Computed values

ordered Sn0.5Si1.5GeC (Cm), +1% equibiaxial strain in (001) by GFN1-xTB (tight binding) → strain energy 1.849 meV atom⁻¹, avg. in-plane stress (+ = tension) 1.753 GPa
CuBe4P3 (P-6m2), under 1 GPa pressure by DFT (PBEsol) → volume 12.4 Å3/atom
LaYO3 (lanthanum yttrium oxide) (P3m1), under 10 GPa pressure by PET-OMat-S (machine-learned potential) → lowest ω_opt(Γ) (< 0 if imaginary) 129.0 cm⁻¹
CsCaMnO3 (Cmce) by PBE+U → volume 17.3 Å3/atom
CsInCl4 (P42/nmc), under 4 GPa pressure by DFT (PBEsol) → volume strain ε_V -20.75 %
RuCo3Si4 (R3), +0.5% uniaxial strain along [1-100] by SevenNet-0 (machine-learned potential) → strain energy 0.173 meV atom⁻¹, applied uniaxial stress (σ > 0 for tension) 0.958 GPa
Ta2NbAsO10 (Amm2), +3% equibiaxial strain in (001) by DFT (PBE) → largest O–ligand distance in the first coordination shell 2.031 Å, strain perpendicular to the (001) plane -1.830 %
TiSnSi2O8 (P-4m2) by DFT (PBEsol) (remark: doubtful) → hole effective mass (harmonic mean over directions) 2.032 m0